Calculated properties

| crystal | space group | system | functional | calculated band gap [eV] |
|---|---|---|---|---|
| Al6Si5 | #167 | uniaxially strained by +2% along [0001], zero transverse strain | MN12-SX | 0.99 |
| AsSY | #62 | - | DFT-PBEsol | 0.00 |